a-SiO2 surface at a coverage of 4.1 OH/nm², band of the symmetric C-H stretch of CH3 bonded to C (2 modes per cell) at the reacting site before the step O-H* + (O)2Hf(NEtMe)2* → (O)3Hf(NEtMe)* + HNEtMe (earlier: Hf(NEtMe)4 binds at O-H and loses NEtMe as HNEtMe, then the grafted group loses NEtMe as HNEtMe to another O-H), 1.5 nm² cell / DFT-PBEsol (remark: not checked against measurements; one small patch, and a learned potential made the glass) / infrared intensity I_⊥ (per cell, field perpendicular to the surface plane) 10 km/mol